Simulation summary

crystal	case	method	remark	result
a-InGaZnO (In:Ga:Zn = 3:1:2)	In atom (bonded to 5 O; 3.76 Å from the defect) at interstitial H (charge +1; as a hydroxyl; nearest metals In at 2.4 Å, In at 2.4 Å, Ga at 2.4 Å, Zn at 2.6 Å and Zn at 3.2 Å)	LAK on r2SCAN geometries	such values missed their lab check, which had only other elements; a learned potential made the glass	quadrupole coupling C_Q of ¹¹⁵In 109 MHz
amorphous InZnO_x (In/Zn = 2/1)	In atom (bonded to 5 O at 2.08 to 2.18 Å), melt-quench model no. 6, without defects	HSE06 on r2SCAN geometries	such values missed their lab check, which had only other elements; a learned potential made the glass	quadrupole coupling C_Q of ¹¹⁵In -143 MHz
amorphous InZnO_x (In/Zn = 1/1)	In atom (bonded to 6 O; 3.49 Å from the defect) at an O vacancy with one H 2.0 Å away (charge -1; as H on metal; the missing O was bonded to 3 In and 1 Zn; the metals nearest to the vacant site are Zn at 1.5 Å, In at 2.0 Å, In at 2.3 Å, In at 2.8 Å and In at 3.0 Å)	HSE06 on r2SCAN geometries	such values missed their lab check, which had only other elements; a learned potential made the glass; it may ionize in a larger cell; metals trap two of the electrons, and in HSE06 such forms are almost never as stable as charge +1	quadrupole coupling C_Q of ¹¹⁵In 145 MHz
amorphous InGaO_x (In/Ga = 1/1)	In atom (bonded to 6 O; to 7 O without the defect; 2.21 Å from the defect) at an O vacancy holding one H (charge -1; as H on metal; the missing O was bonded to 2 In and 2 Ga; nearest metals Ga at 1.9 Å, In at 2.1 Å, In at 2.2 Å, Ga at 2.3 Å and Ga at 3.6 Å)	LAK on r2SCAN geometries	such values missed their lab check, which had only other elements; a learned potential made the glass; metals trap two of the electrons, and in HSE06 such forms are almost never as stable as charge +1	quadrupole coupling C_Q of ¹¹⁵In -115 MHz
a-InGaZnO (In:Ga:Zn = 2:3:1)	In atom (bonded to 6 O at 2.06 to 2.37 Å), melt-quench model no. 3, without defects	r2SCAN meta-GGA	such values missed their lab check, which had only other elements; a learned potential made the glass; the sign means little, as η is near 1	quadrupole coupling C_Q of ¹¹⁵In -208 MHz; field-gradient asymmetry η 0.99
amorphous In-Ga oxide (In:Ga = 3:1)	In atom (bonded to 6 O; 3.66 Å from the defect) at interstitial H (charge +1; as a hydroxyl; nearest metals Ga at 2.5 Å, In at 2.6 Å, In at 2.9 Å, In at 3.0 Å and In at 3.1 Å)	r2SCAN meta-GGA	such values missed their lab check, which had only other elements; a learned potential made the glass; the sign means little, as η is near 1	quadrupole coupling C_Q of ¹¹⁵In -334 MHz; field-gradient asymmetry η 0.90
a-InGaZnO (In:Ga:Zn = 2:1:2)	In atom (bonded to 6 O; 2.80 Å from the defect) at interstitial H (charge -1; as a hydroxyl; nearest metals In at 2.6 Å, In at 2.7 Å, Ga at 2.7 Å, In at 2.8 Å and In at 3.0 Å)	r2SCAN meta-GGA	such values missed their lab check, which had only other elements; a learned potential made the glass; it may ionize in a larger cell; metals trap two of the electrons, and in HSE06 such forms are almost never as stable as charge +1; includes a lasting rearrangement of the glass	quadrupole coupling C_Q of ¹¹⁵In -314 MHz; field-gradient asymmetry η 0.33
amorphous InGaO_x (In/Ga = 2/1)	In atom (bonded to 6 O; 3.22 Å from the defect) at an O vacancy holding two H (charge +2; as one H on metal and a hydroxyl; the missing O was bonded to 2 In and 2 Ga; nearest metals Ga at 1.9 Å, In at 2.2 Å, In at 2.3 Å, Ga at 3.3 Å and Ga at 3.5 Å)	r2SCAN meta-GGA	such values missed their lab check, which had only other elements; a learned potential made the glass	quadrupole coupling C_Q of ¹¹⁵In 318 MHz; field-gradient asymmetry η 0.42
amorphous In-Ga-Zn oxide (In:Ga:Zn = 3:1:1)	In atom (neighbours O at 2.10, 2.19, 2.21 and 2.24 Å; H at 1.74 Å; nearest metal In at 3.33 Å; 1.74 Å from the defect) at an O vacancy holding two H (charge 0; as two H on metals; the missing O was bonded to 1 In and 2 Ga; nearest metals Ga at 2.0 Å, Ga at 2.2 Å, In at 2.7 Å, In at 3.4 Å and In at 3.6 Å)	LAK on r2SCAN geometries	such values missed their lab check, which had only other elements; a learned potential made the glass	quadrupole coupling C_Q of ¹¹⁵In -228 MHz; field-gradient asymmetry η 0.83
amorphous In-Ga oxide (In:Ga = 1:2)	In atom (bonded to 6 O; 3.27 Å from the defect) at interstitial H (charge +1; as a hydroxyl; nearest metals Ga at 2.4 Å, Ga at 2.5 Å, In at 2.6 Å, Ga at 2.9 Å and In at 3.3 Å)	HSE06 on r2SCAN geometries	such values missed their lab check, which had only other elements; a learned potential made the glass; includes a lasting rearrangement of the glass	quadrupole coupling C_Q of ¹¹⁵In 206 MHz
amorphous InZnO_x (In/Zn = 1/2)	In atom (bonded to 6 O; 2.87 Å from the defect) at interstitial H (charge +1; as a hydroxyl; nearest metals Zn at 2.3 Å, In at 2.5 Å, In at 2.6 Å, In at 2.8 Å and In at 2.9 Å)	LAK on r2SCAN geometries	such values missed their lab check, which had only other elements; a learned potential made the glass	quadrupole coupling C_Q of ¹¹⁵In 212 MHz
amorphous In-Ga-Zn oxide (In:Ga:Zn = 5:1:6)	In atom (bonded to 6 O at 2.05 to 2.40 Å), defect-free, quenched sample 6	r2SCAN meta-GGA	such values missed their lab check, which had only other elements; a learned potential made the glass	quadrupole coupling C_Q of ¹¹⁵In -329 MHz; field-gradient asymmetry η 0.19
In₂O₃ in the amorphous phase	In atom (bonded to 5 O; 3.65 Å from the defect) at two interstitial H from a split H2 (charge 0; as one H on metal and a hydroxyl; the metals nearest to either H are In at 1.7 Å, In at 2.7 Å, In at 2.8 Å, In at 2.9 Å and In at 3.2 Å)	HSE06 on r2SCAN geometries	such values missed their lab check, which had only other elements; a learned potential made the glass; includes a lasting rearrangement of the glass	quadrupole coupling C_Q of ¹¹⁵In -101 MHz
a-InGaZnO (In:Ga:Zn = 3:2:1)	In atom (neighbours O at 2.09, 2.12, 2.21, 2.33 and 2.45 Å; H at 1.85 Å; nearest metal Zn at 3.10 Å; 1.85 Å from the defect) at interstitial H (charge -1; as H on metal; nearest metals In at 1.9 Å, In at 1.9 Å, Zn at 2.3 Å, In at 2.7 Å and Ga at 3.3 Å)	LAK on r2SCAN geometries	such values missed their lab check, which had only other elements; a learned potential made the glass; usually not the lowest form at this charge	quadrupole coupling C_Q of ¹¹⁵In -298 MHz; field-gradient asymmetry η 0.24
amorphous In-Ga-Zn oxide (In:Ga:Zn = 1:1:2)	In atom (bonded to 5 O; 2.72 Å from the defect) at interstitial H (charge -1; as a hydroxyl; nearest metals Zn at 2.5 Å, Zn at 2.6 Å, Zn at 2.6 Å, Zn at 2.6 Å and In at 2.7 Å)	LAK on r2SCAN geometries	such values missed their lab check, which had only other elements; a learned potential made the glass; it may ionize in a larger cell; metals trap two of the electrons, and in HSE06 such forms are almost never as stable as charge +1; includes a lasting rearrangement of the glass	quadrupole coupling C_Q of ¹¹⁵In 249 MHz
a-InGaZnO₄ (cooling rate 3 K/ps)	In atom (neighbours O at 2.03, 2.10, 2.10, 2.29 and 2.36 Å; nearest metal Zn at 3.08 Å; 2.25 Å from the defect) at an O vacancy (charge +2; the missing O was bonded to 1 In and 1 Ga; nearest metals In at 2.3 Å, Zn at 2.9 Å, Ga at 3.1 Å, In at 3.2 Å and In at 3.3 Å)	LAK on r2SCAN geometries	such values missed their lab check, which had only other elements; a learned potential made the glass; includes a lasting rearrangement of the glass	quadrupole coupling C_Q of ¹¹⁵In -341 MHz; field-gradient asymmetry η 0.54
a-InGaZnO (In:Ga:Zn = 2:1:3)	In atom (bonded to 5 O; 3.50 Å from the defect) at interstitial H (charge -1; as H on metal; nearest metals Zn at 1.7 Å, Zn at 1.8 Å, Zn at 1.9 Å, Ga at 3.5 Å and In at 3.5 Å)	HSE06 on r2SCAN geometries	such values missed their lab check, which had only other elements; a learned potential made the glass; usually not the lowest form at this charge; includes a lasting rearrangement of the glass	quadrupole coupling C_Q of ¹¹⁵In 144 MHz
amorphous InGaO_x (In/Ga = 1/5)	In atom (bonded to 6 O at 2.12 to 2.40 Å), melt-quench model no. 7, without defects	r2SCAN meta-GGA	such values missed their lab check, which had only other elements; a learned potential made the glass	quadrupole coupling C_Q of ¹¹⁵In 127 MHz; field-gradient asymmetry η 0.81
amorphous In-Ga-Zn oxide (In:Ga:Zn = 1:3:6)	In atom (bonded to 5 O; 3.75 Å from the defect) at an O vacancy (charge 0; the missing O was bonded to 1 Ga and 3 Zn; nearest metals Ga at 1.6 Å, Zn at 1.7 Å, Zn at 1.8 Å, Zn at 2.7 Å and Zn at 3.0 Å)	r2SCAN meta-GGA	such values missed their lab check, which had only other elements; a learned potential made the glass	quadrupole coupling C_Q of ¹¹⁵In 253 MHz; field-gradient asymmetry η 0.69
amorphous In-Ga-Zn oxide (In:Ga:Zn = 10:1:1)	In atom (neighbours O at 2.07, 2.09, 2.13, 2.16 and 2.17 Å; nearest metal Zn at 3.21 Å; 2.67 Å from the defect) at interstitial H (charge +1; as a hydroxyl; nearest metals In at 2.7 Å, In at 2.7 Å, In at 2.9 Å, Zn at 3.1 Å and In at 3.1 Å)	LAK on r2SCAN geometries	such values missed their lab check, which had only other elements; a learned potential made the glass; the sign means little, as η is near 1	quadrupole coupling C_Q of ¹¹⁵In -57 MHz; field-gradient asymmetry η 0.95
amorphous In-Ga-Zn oxide (In:Ga:Zn = 1:4:1)	In atom (bonded to 6 O at 2.03 to 2.41 Å), defect-free, quenched sample 4	HSE06 on r2SCAN geometries	such values missed their lab check, which had only other elements; a learned potential made the glass	quadrupole coupling C_Q of ¹¹⁵In -267 MHz
amorphous In-Ga-Zn oxide (In:Ga:Zn = 1:1:4)	In atom (bonded to 6 O at 2.13 to 2.34 Å), defect-free, quenched sample 5	r2SCAN meta-GGA	such values missed their lab check, which had only other elements; a learned potential made the glass	quadrupole coupling C_Q of ¹¹⁵In -107 MHz; field-gradient asymmetry η 0.76
amorphous In-Ga-Zn oxide (In:Ga:Zn = 4:1:1)	In atom (bonded to 6 O at 2.09 to 2.30 Å), defect-free, quenched sample 5	r2SCAN meta-GGA	such values missed their lab check, which had only other elements; a learned potential made the glass; the sign means little, as η is near 1	quadrupole coupling C_Q of ¹¹⁵In 163 MHz; field-gradient asymmetry η 0.96
amorphous InZnO_x (In/Zn = 5/1)	In atom (bonded to 5 O; 2.98 Å from the defect) at an O vacancy holding two H (charge +2; as one H on metal and a hydroxyl; the missing O was bonded to 2 In and 1 Zn; nearest metals Zn at 1.8 Å, In at 2.2 Å, In at 2.5 Å, In at 3.4 Å and In at 3.4 Å)	LAK on r2SCAN geometries	such values missed their lab check, which had only other elements; a learned potential made the glass	quadrupole coupling C_Q of ¹¹⁵In 203 MHz
a-InGaZnO (In:Ga:Zn = 1:2:1)	In atom (bonded to 6 O; 2.61 Å from the defect) at interstitial H (charge +1; as a hydroxyl; nearest metals Ga at 2.3 Å, In at 2.6 Å, Ga at 2.8 Å, Ga at 2.8 Å and Ga at 2.9 Å)	r2SCAN meta-GGA	such values missed their lab check, which had only other elements; a learned potential made the glass	quadrupole coupling C_Q of ¹¹⁵In 176 MHz; field-gradient asymmetry η 0.08
a-InGaZnO (In:Ga:Zn = 5:1:3)	In atom (bonded to 5 O at 2.06 to 2.49 Å), melt-quench model no. 6, without defects	HSE06 on r2SCAN geometries	such values missed their lab check, which had only other elements; a learned potential made the glass	quadrupole coupling C_Q of ¹¹⁵In -156 MHz
amorphous InZnO_x (In/Zn = 1/5)	In atom (bonded to 4 O at 1.98 to 2.14 Å), melt-quench model no. 5, without defects	r2SCAN meta-GGA	such values missed their lab check, which had only other elements; a learned potential made the glass; the sign means little, as η is near 1	quadrupole coupling C_Q of ¹¹⁵In -291 MHz; field-gradient asymmetry η 0.91